First-principles data

[r2SCAN] bulk GaN (P63mc) in which magnesium occupies 6.25% of the gallium positions (impurity density 2.7×10²¹ cm⁻³), periodic array of neutral dopants, at the undoped r2SCAN lattice, no spin-orbit coupling (remark: not checked against measurements): scattering potential of the dopant for valence band holes (product of cell volume and r.m.s. matrix element, wave vector change 0.61 Å⁻¹, 0.17 eV from the band edge) = 19 eV Å³
[r2SCAN-D4//ωB97X-D3(BJ)] the gas-phase dissociative ionization e⁻ + NHF2 → NF2 + H⁺ + 2 e⁻ (remark: not checked against measurements): thermochemical reaction threshold ΔE(0 K) = 16.45 eV
[B3LYP-D4/C-PCM with no outer waters] [Zr(H3SiO4)2(OH)2(H2O)3] (solvent: water), pentagonal bipyramidal, singlet, ligand bound by 2 O, protonated at O ×6; ligand, in any protonation state: silicate: r(O–H) for the most positive H = 0.971 angstrom, E_ZPE = 513.8 kJ mol⁻¹, CN_Zr = 7
[one-shot HSE06 on r2SCAN+rVV10 orbitals and geometries] unsupported (0001) slab of corundum-type α-Ga2O3 (space group R-3c) containing 4 cation layers, indexed on a 5.0 × 5.0 × 13.4 Å cell, bare (remark: not checked against measurements; the k-mesh can miss a band edge): EA (bulk band edge, mean of both faces) = 3.29 eV
[RPBE on r2SCAN geometries] hexagonal TaSi2 (P6222, #180), Ru_Si defect, rich limits set by the pure elements or spontaneous vacancies, ignoring other compounds (remark: not checked against measurements): dissolution energy of Ru from bulk Ru (Ta-rich) = 0.63 eV, dissolution energy of Ru from bulk Ru (Si-rich) = 1.30 eV
[r2SCAN+rVV10] Al2O3 (amorphous), reaction Al-O + HBr → Al-Br + H-O of one molecule with one Al-O bond, at one 1.91 Å bond picked as typical, with the attacked Al bonded to 5 O, and the leaving O to 4 Al at angles of 91°, 92° and 156° to the bond, in the product (remark: a learned potential made the glass; other bonds change too; the molecule falls apart with no barrier; the attacked bond doesn't fully break): r(Al_attacked–O_leaving) = 2.33 angstrom, internuclear distance r between the attacked aluminum and the bromine of the attacking molecule = 2.39 angstrom, r(Br_mol···H_transferred) = 1.90 angstrom, O(leaving)–H(transferred) distance = 1.01 angstrom
[LAK on r2SCAN geometries] a-InGaZnO (In:Ga:Zn = 3:1:1), O atom (bonded to 3 In and 1 Zn at 2.11 to 2.23 Å), defect-free, quenched sample 4 (remark: such values missed their lab check; a learned potential made the glass): ¹⁷O NMR quadrupolar coupling parameter C_Q = 2.30 MHz
[r2SCAN+rVV10] β-Si3N4(0001) with 6.0 F and 6.0 NH per nm², F atom (bonded to N of the surface) of reacted F2 (split into F (on N) and F (on Si)), coverage 0.67 per nm² (remark: other products may be lower): distance from adsorbate F to the bonded surface N atom = 1.50 angstrom, height z (z = 0 at the top heavy atom of the adsorbate-free surface) = -2.7 angstrom
[r2SCAN] polar orthorhombic HfO2 with Ce substituting for 6.25% of the cations, (001) film at -3% biaxial strain, one quasi-random Hf30Ce2O64 cell, single domain, axis 1 the long one and 3 along the polarization as counted from fluorite (remark: not checked against measurements; functionals disagree widely): d33,f (clamped film, out-of-plane) = -0.94 pm/V
[r2SCAN+rVV10] B2H6 on clean CoSi2(111) with a Si-Co-Si trilayer termination, coverage 0.91 per nm², intact (remark: at best metastable, as a reacted form is lower in r2SCAN+rVV10): smallest interatomic distance between non-bonded adsorbate B and surface Si atoms = 3.67 angstrom, largest change in B-H bond length on adsorption = 0.004 angstrom
[PBEsol ΔSCF on r2SCAN+rVV10 geometries] α-cristobalite SiO2(101) with 4.9 Q³ silanols/nm², W atom (in F4H2NW; bonded to 4 F and N, and to O of the surface) of the adsorbed product of the step O-WF5* + NH3 → O-WF4(NH2)* + HF (earlier: WF6 binds at O-H and loses F as HF), coverage 0.61 per nm² (remark: its lab check passed, but had no case like this; its calibration, in a metal, may not carry over; the product may have lower forms; less sure, as electrons probably drifted into a level that the hole pulls down; functionals disagree widely; less sure for a transition metal in a compound): W 4f7/2 XPS binding energy referred to the vacuum level of the surface before adsorption and calibrated to a single measured peak = 42.33 eV
[r2SCAN + T-matrix and Boltzmann transport] zinc-blende GaAs (F-43m), Bi on Ga's site, neutral, 1e20 defects/cm³ (remark: this method missed its lab check): mean phonon-defect scattering rate τ⁻¹ at a frequency of 0.5 THz = 0.28 ns⁻¹, mean phonon-defect scattering rate τ⁻¹ at a frequency of 1 THz = 18 ns⁻¹, mean phonon-defect scattering rate τ⁻¹ at a frequency of 1.5 THz = 81 ns⁻¹, mean phonon-defect scattering rate τ⁻¹ at a frequency of 2 THz = 90 ns⁻¹, mean phonon-defect scattering rate τ⁻¹ at a frequency of 3 THz = 53 ns⁻¹, mean phonon-defect scattering rate τ⁻¹ at a frequency of 4 THz = 13 ns⁻¹
[B2GP-PLYP-D3(BJ)//ωB97X-D3(BJ)] gas-phase dissociative electron attachment e⁻ + InMe2(CH2tBu) → InMe2 + CH2tBu⁻ (remark: not checked against measurements): thermochemical reaction threshold ΔE(0 K) = 2.56 eV
[rev-vdW-DF2] the reaction Ni(CH3CH(CH2)CH3)Cl* → NiCl* + CH3CH(CH2)CH3* on Al/Ni-terminated NiAl(110) (remark: this method missed its lab check): activation energy (E_a) relative to the adsorbed reactant state = 0.68 eV
[RPBE on rescaled PBEsol geometries] cubic Ir (557) surface (Fm-3m, #225), unreconstructed, vicinal to (111) (remark: not checked against measurements): surface energy γ = 2.29 J/m²
[HSE06 (partly with r2SCAN force constants) + T-matrix and Boltzmann transport] diamond (C), O_C defect, charge -1, 1 unpaired electron, no free-carrier scattering (remark: the same calculation in r2SCAN missed its lab check on dopants that give free carriers; leaves out scattering by the defect's spin or reorientation; rough, as its spin state depends on the k-points): k_L (300 K, defect conc. 1e17 cm⁻³) = 2600 W/m·K, 300 K lattice thermal conductivity at a defect density of 1E18 cm-3 = 2450 W/m·K, phononic thermal conductivity at 300 K with 1 × 10¹⁹ defects per cubic centimetre = 1750 W/m·K, κ_L at 300 K with 1 × 10²⁰ defects/cm³ = 774 W/m·K, lattice thermal conductivity κ_L (300 K, 1e21 defects/cm³) = 290 W/m·K